DFT results

formula, space group, method, result
Zn₂SiSe₄, Fd3̄m, optPBE-vdW, polycrystalline longitudinal sound velocity 4.119 km/s; polycrystalline shear wave velocity 1.876 km/s; θ_D^el 224.1 K
NbCuAl, Imma, DFT-PBEsol, softest optical mode frequency at q = 0 (negative if unstable) 113.9 cm⁻¹